DFT results

Calculations on LiCaPbNbO6 (F-43m, cubic) with DFT-PBEsol yield a mean electron effective mass of 0.30 m_e.

Calculations on ScBi2FeO6 (R3, rhombohedral) (+1% biaxial strain in the (0001) plane) with SevenNet-0 (machine-learned potential) yield an energy relative to the unstrained cell of 1.886 meV/atom and a mean in-plane stress, positive in tension of 2.215 GPa.

Calculations on PbBi2Te4 (I-4m2) (at 1.5 GPa) with GFN1-xTB (tight binding) yield a volume of 31.7 Å³/atom.

Calculations on InAl2NP2 (I-4m2, tetragonal) with DFT-PBE yield a volume of 18.2 Å³/atom.

Calculations on a nanosheet of ordered WSe1.5S0.5 (+4.8% biaxial strain in its plane) with HSE06@PBE yield a theoretical smallest direct gap of 1.600 eV.

With DFT-PBEsol, we obtain for rutile niobium dioxide an elastic constant C33 of 370.9 GPa, an elastic constant C44 of 92.42 GPa, a Poisson's ratio (Hill average) of 0.326, a longitudinal speed of sound in a polycrystal of 8.084 km/s, a transverse speed of sound in a polycrystal of 4.104 km/s and an elastic Debye temperature of 604.1 K. In experiments on NbO2 (tetragonal, I41/a), the Poisson's ratio is 0.318 (298 K, Hill average from single-crystal constants, ultrasonic pulse), the longitudinal speed of sound is 7.877 km/s (298 K, Hill average from single-crystal constants, ultrasonic pulse), the transverse speed of sound is 4.069 km/s (298 K, Hill average from single-crystal constants, ultrasonic pulse) and the Debye temperature is 597.1 K (298 K, from elastic constants, Hill average from single-crystal constants, ultrasonic pulse).

With DFT-r2SCAN, we obtain for Sb7GaAs8 (Pm, monoclinic) a density of states within about 0.4 eV of the Fermi level of 0.246 states/eV per atom.

With DFT-r2SCAN, we obtain for MoPt2-type VNi2 (-1.5% biaxial strain in the (100) plane) (remark: doubtful: the average over energy may be far from the value at the Fermi level itself, and can even change the other way) a density of states within about 0.2 eV of the Fermi level of 0.853 states/eV per atom.